{"compound": "Mo₂Co₂Si₃Ge", "space_group": "P4mm", "method": "vdW-DF-cx", "remark": "doubtful: it includes the strain energy of another functional's geometry", "ΔHf [eV atom⁻¹]": -0.18}
{"compound": "Ni2V2Si3Ge", "space_group": "P4mm", "method": "DFT-PBEsol", "ΔHf [eV atom⁻¹]": -0.29}
{"compound": "Pd4Te3SeBr8", "space_group": "Cm", "system": "on the lattice of Pd4Te3SeI8", "method": "HSE06+D3(BJ)", "calculated minimum direct energy gap [eV]": 1.468}
{"compound": "Ga₂MnPO₈", "space_group": "Cmmm", "method": "DFT-PBEsol", "remark": "without LO-TO splitting", "highest Γ-point phonon frequency [cm-1]": 818}